Compound  Symmetry  System  Functional  Remark  Result
Ge8SSe2Te5  P1  -  HSE06  -  computed HOMO-LUMO gap 0.694 eV
CrAs2  Pnn2  S substituting for As, 1 in 24  HSE06  -  computed HOMO-LUMO gap 0.000 eV
K6CuSi2O8  P-1  F substituting for O (site 4 of 4), 1 in 16  vdW-DF2  -  computed HOMO-LUMO gap 0.705 eV
NpLi2Na2O5  Cm  Na-site Ag (AgNa) (site 1 of 2), 1 in 8  DD-RSH-CAM  -  computed HOMO-LUMO gap 4.897 eV; total magnetic moment per cell 4 Bohr magnetons; largest atomic spin magnetic moment 1.510 Bohr magnetons
HgZnSeTe  P-4m2  Au substituting for Zn (next to 4 Se), 1 in 8  r2SCAN  doubtful: the moment doesn't fit the electron count, so bands are partly filled on this k-mesh  computed HOMO-LUMO gap 0.000 eV
ordered Sc0.5Ga0.25Al0.25N  Pm  neutral Sc vacancy defect (VSc) (site 1 of 2), 32-atom cell  DD-r2SCANH  -  computed HOMO-LUMO gap 1.812 eV; total magnetic moment per cell 3 Bohr magnetons; largest atomic spin magnetic moment 0.697 Bohr magnetons
Ag2CuAsSe4  I-4  P substituting for As, 1 in 5  HSE06  -  computed HOMO-LUMO gap 0.743 eV
zinc-blende HgSe  -  Hg-site Mn (MnHg), 1 in 16  SCAN+rVV10  -  computed HOMO-LUMO gap 0.000 eV
Cu2ZnSnSe4  I-42m  V substituting for Cu, 1 in 8  r2SCAN+D3(BJ)-ATM  doubtful: the moment doesn't fit the electron count, so bands are partly filled on this k-mesh  computed HOMO-LUMO gap 0.000 eV
WO3  Pm-3m  Ir substituting for W, 1 in 8  DD-RSH-CAM  -  computed HOMO-LUMO gap 0.676 eV
AlB5P5As  Pm  neutral B vacancy defect (VB) (site 5 of 5), 24-atom cell  PBEsol  -  computed HOMO-LUMO gap 0.000 eV
two-layer pseudowollastonite (CaSiO3)  C2/c  Cu substituting for Ca (site 2 of 2), 1 in 6  HSE06  -  computed HOMO-LUMO gap 3.847 eV; total magnetic moment per cell 1 Bohr magnetons; largest atomic spin magnetic moment 0.791 Bohr magnetons
fergusonite MoCaO4  -  Mo-site Ge (GeMo), 1 in 4  HISS  -  computed HOMO-LUMO gap 3.145 eV; total magnetic moment per cell 2 Bohr magnetons; largest atomic spin magnetic moment 0.797 Bohr magnetons
Cd7S2Se3Te2  Cm  Te-site Cl (ClTe) (site 1 of 2), 1 in 6  BLYP  -  computed HOMO-LUMO gap 0.000 eV
SnNb4Se8  F-43m  Sn-site As (AsSn), 1 in 4  r2SCAN  doubtful: the moment doesn't fit the electron count, so bands are partly filled on this k-mesh  computed HOMO-LUMO gap 0.000 eV
ordered Sn0.5Ge0.25Si0.25  I212121  Si-site Sb (SbSi), 25% Sb  HSE06  -  computed HOMO-LUMO gap 0.000 eV
Ca2LaFeO6  R-3  neutral O vacancy, 40-atom cell  HSE06  not the ground state  computed HOMO-LUMO gap 1.224 eV; total magnetic moment per cell 12 Bohr magnetons; largest atomic spin magnetic moment 3.449 Bohr magnetons
ordered GeS0.125Se0.75Te0.125  P1  neutral Se vacancy defect (VSe) (site 2 of 6), 32-atom cell  optB88-vdW  -  computed HOMO-LUMO gap 0.090 eV
Sb3Te2S  P-3m1  Sb-site Bi (BiSb) (site 2 of 3), 1 in 18  HSE06+D3(BJ)  -  computed HOMO-LUMO gap 0.062 eV
MnTe2S6  C2/m  neutral S vacancy defect (VS) (next to 1 Mn), 27-atom cell  HSE06  -  computed HOMO-LUMO gap 0.181 eV; total magnetic moment per cell 9 Bohr magnetons; largest atomic spin magnetic moment 3.969 Bohr magnetons
CrGe2F6  P-1  neutral F vacancy defect (VF) (site 2 of 3), 36-atom cell  LDA  -  computed HOMO-LUMO gap 0.102 eV
chalcopyrite CuGaS2  I-42d  Te substituting for Cu, 1 in 8  DD-RSH-CAM  -  computed HOMO-LUMO gap 1.935 eV; total magnetic moment per cell 1 Bohr magnetons; largest atomic spin magnetic moment 0.534 Bohr magnetons
In2Al4P5Sb  P3m1  neutral Cu interstitial, 36-atom cell  HSE06  doubtful  computed HOMO-LUMO gap 0.147 eV; total magnetic moment per cell 1 Bohr magnetons
AcBeGeH  P3m1  neutral H vacancy defect (VH), 36-atom cell  HSE06  doubtful: the moment doesn't fit the electron count, so bands are partly filled on this k-mesh  computed HOMO-LUMO gap 0.000 eV; total magnetic moment per cell 0.750 Bohr magnetons; largest atomic spin magnetic moment 0.045 Bohr magnetons
VHfSi2O7  C2  O-site N (N_{O}) (site 1 of 4), 1 in 21  PBEsol  -  computed HOMO-LUMO gap 0.000 eV
ordered Ga0.5Al0.5P  P3m1  Al-site Pb (PbAl) (site 3 of 4), 1 in 16  HSE06  -  computed HOMO-LUMO gap 0.000 eV
CrCaP2O7  P-1  neutral Ca vacancy defect (VCa), 44-atom cell  LDA  not the ground state  computed HOMO-LUMO gap 0.130 eV
hexagonal GaInO3  P63/mmc  Ga-site Re (ReGa), 25% Re  LDA  -  computed HOMO-LUMO gap 0.000 eV
Al7As5Sb2  Cm  neutral As vacancy defect (VAs) (site 3 of 3), 28-atom cell  HSE06  -  computed HOMO-LUMO gap 0.000 eV
Ge6TeSe5  Cm  neutral Se vacancy (site 3 of 3), 36-atom cell  r2SCAN  -  computed HOMO-LUMO gap 0.145 eV
V3Ba2O9  P21  Ba-site La (La_{Ba}) (10-fold site), 1 in 4  r2SCAN  doubtful: the k-mesh, or the interpolation on it, may be too coarse  computed HOMO-LUMO gap 0.000 eV
SnAu4Sr  F-43m  Sr-site La (LaSr), 1 in 4  r2SCAN  -  computed HOMO-LUMO gap 0.000 eV